We ran HSE06@PBE on SnGeSiSe6 [P2, #3] and found that its computed smallest direct gap is 1.056 eV.

When In6SbAs2P3 [P31m, #157] (+1% biaxial strain parallel to (0001)) is calculated with PBEsol0, the computed smallest direct gap is 0.421 eV.